First-principles data

[phonons alone in r2SCAN, at 300 K] Pt2La3 (space group R-3, #148): mean free path of electrons at 300 K in r2SCAN = 1.4 nm